When Ca3Ir2Sn4 (C2/m, no. 12) is calculated with r²SCAN, the mean atomic volume is 25.0 Å³/atom. When Ru2ScSn (P4/mmm, no. 123) is calculated with r²SCAN, the ε1 at 633 nm is 13 and the ε″(633 nm) is 17.